## orthorhombic CuGaSe₄Zn₂ (space group Fmm2, No. 42)
HSE06 results
computed E_gap: 1.8 eV

## orthorhombic CoFeSi (space group Pnma, No. 62), +1.2% biaxial strain in the (010) plane
PBEsol results
total magnetic moment per atom: 0.6 μ_B/atom

## Ba3SrPd4Te4 (space group C2), +0.75% biaxial strain in the (010) plane
r²SCAN results
m_e*: 0.18 mₑ

## rhombohedral F₃In (space group R-3c, No. 167)
WC results
m_e*: 0.50 mₑ

## rhombohedral As₂TeZn (space group R3m, No. 160), -0.5% biaxial strain in the (0001) plane
LC-ωPBE results
remark: doubtful: the step to a band edge, which was taken from another method's bands, may not hold here
computed E_gap: 4.6 eV

## monoclinic Br₄CuIn (space group C2/m, No. 12)
r2SCAN+D3(BJ) results
lattice parameter a: 12.65 Å
lattice parameter b: 3.879 Å
c-axis length: 6.637 Å
density ρ: 5.157 g/cm3
mean nearest-neighbour (NN) spacing: 2.655 Å
cell angle beta (conventional cell): 100.2 degrees

## CSe2 (space group P42/mnm), at 0.5 GPa, started as P41212
GW (G0W0 from PBE) results
computed E_gap: 4.1 eV

## tetragonal MnPb₄Se₂Te₃ (space group I4mm, No. 107), +1.2% biaxial strain in the (001) plane
r2SCAN+rVV10 results
remark: not the ground state
atomic volume: 31 Å³/atom